Simulation summary

r²SCAN+rVV10 run on tetragonal Bi2Ra5O2 (P4/mmm) finished: bulk modulus B = 37 GPa
r²SCAN+DMFT at 600 K with a fixed double counting, paramagnetic run on Ti5TaOs4 (P4/mmm) finished: energy gap from paramagnetic DMFT = 0.0 eV, DMFT mass renormalization = 1.06, Sommerfeld constant per formula unit calculated within DMFT = 10.2 mJ/(mol K²), instantaneous local moment (DFT+DMFT) = 1.559 Bohr magnetons, DMFT local moment m_loc on long timescales = 0.05 Bohr magnetons
r²SCAN+DMFT at 600 K, paramagnetic run on tetragonal distrontium rhodate (Sr2RhO4) (I4/mmm) finished: instantaneous local moment (DFT+DMFT) = 1.355 Bohr magnetons, energy gap from paramagnetic DMFT = 0.0 eV
PBEsol+DMFT at 600 K with a fixed double counting, paramagnetic run on Hf2Ni3Al5 (Cmc21) finished: energy gap from paramagnetic DMFT = 0.0 eV, DMFT mass renormalization = 1.06, Sommerfeld constant per formula unit calculated within DMFT = 9.1 mJ/(mol K²), maximum instantaneous local moment along a single axis (DMFT) = 1.01 Bohr magnetons, max. long-lived local moment mz (DMFT, PM phase) = 0.03 Bohr magnetons
DFT (r2SCAN) run on Mg3MnTe4 (I-42m) finished: bulk modulus B = 38 GPa
AFQMC on cohesion (with the RPA's size correction) run on tetragonal Be2BaN2 (I4/mcm) finished: auxiliary-field QMC cohesive energy E_coh = 4.872 eV atom⁻¹, relative correlation contribution to the cohesive energy = 36 %
DFT (r2SCAN) run on tetragonal GaCuGeS4 (I-4) finished: formation energy = -0.6 eV atom⁻¹
DFT-PBEsol run on ZrTi3N4 (Cmmm) finished: bulk modulus B = 288 GPa
G0W0 with spin-orbit coupling run on AgInTe2 (I-42d) finished: theoretical band gap Eg = 0.8 eV; vs expt.: band gap 0.96 eV (chalcopyrite)
HSE06, with r²SCAN's spin-orbit correction run on CuGa2AsS2 (I-4m2) finished: theoretical absorber band gap in the cell = 1.20 eV
DFT (r2SCAN) run on orthorhombic Ir5Co(131) surface (Cmmm) finished: workfunction = 5.4 eV
r²SCAN+rVV10 run on tetragonal SnPt5Si (P4/mmm) finished: bulk modulus B = 234 GPa
derived from r²SCAN and from the RPA on formation and cohesion (on r²SCAN's orbitals) run on orthorhombic Al2IrCr2B2 (Cmmm) finished: absolute deviation of the functional's formation energy E_f from the RPA value = 0.02 eV atom⁻¹
DFT (r2SCAN) run on orthorhombic MgCa3Te4(201) surface (Cmmm) finished: ionisation energy = 5.0 eV
hybrid DFT (HSE06) run on MnBO3 (C2/c) finished: volume per atom = 9 Å^3/atom
r²SCAN+U run on monoclinic FeCu2Na3O6 (C2/m) finished: crystallographic density Dx = 4.70 g/cc, formation energy ΔEcp relative to the most competing phases = 33 meV atom⁻¹